Simulation summary

Pd(BF4)F (space group P4/n)
functional: DFT (r2SCAN)
ρ_calc: 4.03 g cm⁻³
formation energy ΔEcp relative to the most competing phases: -8 meV atom⁻¹
cohesive energy Ec: 4.42 eV/atom

Mn2ZnCs2S4 (space group P42/nnm)
functional: r2SCAN+rVV10
largest site-resolved magnetic moment: 4.10 μ_B
saturation magnetic polarisation Js: 0.00 T
lowest energy among non-FM spin configurations, referenced to FM: -127 meV per magnetic atom

Re2LaKO6 (space group Pmma)
functional: a learned potential, which relaxed it where DFT didn't
V (MLIP-relaxed): 12.32 Å3/atom
formation energy from geometry optimization with a machine learning interatomic potential alone: -2.149 eV/atom
MLIP hull distance at the MLIP-optimized geometry: 119 meV atom⁻¹

Lu2TlKO4 (space group R-3m)
functional: DFT (PBE)
theoretical minimum direct band gap: 1.57 eV

HfNAt (space group Pmmn)
functional: hybrid DFT (HSE06)
theoretical Eg: 1.94 eV

garnet-type In2Ca3Si3O12
functional: the Bethe-Salpeter equation (on r2SCAN's bands)
Bethe-Salpeter binding energy Eb of the first singlet exciton: 0.525 eV

PbNbBF10 (space group P1)
functional: r2SCAN+rVV10
low-frequency dielectric constant: 8.5

RhNiSr3O6 (space group R-3c)
functional: r2SCAN+U
cell volume per atom: 13.3 Å3/atom

MgPb2TeO6 (space group C2/m)
functional: DD-r2SCANH with spin-orbit coupling
DD-r2SCANH minimum direct gap minus fundamental gap: 0.01 eV

AlTi2Si (space group I4/mmm)
functional: DFT (PBE)
cell volume per atom: 15.2 Å3/atom

SnCoHf (space group P-62m)
functional: DFT (r2SCAN)
E_f: -0.38 eV/atom

ZrHfO4 (space group I-4m2)
functional: DFT (r2SCAN)
magnetic moment per atom: 0.00 μB per atom